AgPd₂AuF₈ in P1̄
functional: r2SCAN+rVV10
mean spins with what they induce (Ag): 1 μB
mean spins with what they induce (Au): 1 μB

C₇H₇CuNO₆ in C2/c
functional: r2SCAN+rVV10
mean spins with what they induce (Cu): 1 μB

CaRu₂O₆ in P3̄1m
functional: r2SCAN
mean spins with what they induce (Ru): 2.51 μB

K₃CoO₃ in P6₃/m
functional: r2SCAN+U
mean spins with what they induce (Co): 4 μB

CaLaMnMoO6 in Pc
functional: r2SCAN+U
mean spins with what they induce (Mn): 5 μB
mean spins with what they induce (Mo): 1 μB

Sr₄RuNbO₈ in Cmmm
functional: r2SCAN
mean spins with what they induce (Ru): 1 μB

MgCoTeO6 in P-31c
functional: r2SCAN+U
mean spins with what they induce (Co): 1 μB

Ba₂RuN₃ in Cmce
functional: r2SCAN
mean spins with what they induce (Ru): 0.71 μB

V₂NiGa in P4/mmm
functional: r2SCAN
remark: With all its spins parallel, the crystal lies 42 meV per spin above this order in r2SCAN, which is far less than in the model. So its spins don't follow the model, and none of these values can be relied on
mean spins with what they induce (V): 1.32 μB

RbTcCl₆ in R3̄m
functional: r2SCAN
mean spins with what they induce (Tc): 2 μB

Li3Sr2MoO6 in C2/m
functional: r2SCAN+U
mean spins with what they induce (Mo): 1 μB

LiFeSi₂O₆ in P2₁/c
functional: r2SCAN+U
mean spins with what they induce (Fe): 5 μB

Sr₂MnSnO₆ in P4/mmm
functional: r2SCAN+U
mean spins with what they induce (Mn): 3 μB

MnZnB in Cmcm
functional: r2SCAN
remark: With all its spins parallel, the crystal lies 111 meV per spin above this order in r2SCAN, which is far less than in the model. So its spins don't follow the model, and none of these values can be relied on
mean spins with what they induce (Mn): 2.95 μB

Ti2V2In in I4/mmm
functional: r2SCAN
mean spins with what they induce (V): 2.13 μB

Mg₆VO₈ in Fm3̄m
functional: r2SCAN+U
mean spins with what they induce (V): 1 μB